YNi2(3 1 1) slab in Fd-3m, cubic, ISPIN = 1; r2SCAN meta-GGA; work function Φ: 3.4 eV
TmCu2Ge2(1 1 6) slab in I4/mmm, tetragonal; r2SCAN meta-GGA; work function Φ: 4.2 eV
La2WN3(4 0 -1) slab in C2/m, monoclinic; r2SCAN meta-GGA; work function Φ: 2.6 eV
NpPd8 in I4/mmm, (101) surface; r2SCAN meta-GGA; work function Φ: 4.6 eV
CuAu(0 1 1) slab in Imma, orthorhombic; RPBE; work function Φ: 4.6 eV
Nb2C in Fd-3m, (100) surface; r2SCAN meta-GGA; work function Φ: 3.9 eV
ThMoSi2 in Pnma, (112) surface; r2SCAN+rVV10; work function Φ: 4.1 eV
MgZrPt6(1 1 3) slab in P4/mmm, tetragonal; r2SCAN meta-GGA; work function Φ: 4.8 eV
Ba2Pd in Pnma, (001) surface; r2SCAN meta-GGA; work function Φ: 2.2 eV
YNiGa2(0 2 1) slab in Cmcm, orthorhombic, ISPIN = 1; r2SCAN meta-GGA; work function Φ: 3.6 eV
Mn2Ga3(1 2 1) slab in P4/m, tetragonal; r2SCAN meta-GGA; work function Φ: 4.4 eV
KMo3Te3(10-10) slab in P6_3/m, hexagonal; r2SCAN+rVV10; work function Φ: 3.2 eV